DFT results

cubic Zn<sub>6</sub>GeO<sub>8</sub> (Fm-3m) was studied in DFT (PBEsol), where its largest normal-mode wavenumber at the simulation cell's Brillouin-zone center equals 584.3 cm-1, its ν<sub>VRH</sub> equals 0.334, its polycrystalline longitudinal sound velocity equals 6.206 km/s, its polycrystalline shear wave velocity equals 3.099 km/s and its Debye characteristic temperature from elastic data equals 477.1 K.

Cu4Zn2Si2Se5S3 (P1) was studied in optB86b-vdW, where its calculated energy gap equals 0.9 eV.

InY4Zn2Al (R-3m) was studied in SG4, where its D(E) averaged from about 0.2 eV below to about 0.2 eV above E<sub>F</sub> equals 0.655 states/eV per atom.

tetragonal BaZnGeSi<sub>2</sub> (I-4m2) was studied in rev-vdW-DF2, where its D(E) averaged from about 0.2 eV below to about 0.2 eV above E<sub>F</sub> equals 0.361 states/eV per atom.